HSE06@PBE run on GaAl5As6 (Pmm2), +3% biaxial strain in the (001) plane finished: calculated band gap = 1.71 eV
PET-OMat-S (machine-learned potential) run on SnSi9 (I-4) finished: lowest optical phonon at the zone centre (negative if imaginary) = 123.9 cm⁻¹
SCAN run on PbZnTe2 (P-4m2) finished: calculated smallest direct gap = 1.429 eV
PBE run on Sn2SSe (P4/mmm), uniaxially strained by -0.8% along [100] finished: energy relative to the unstrained cell = 0.319 meV/atom, uniaxial stress, positive in tension = -0.480 GPa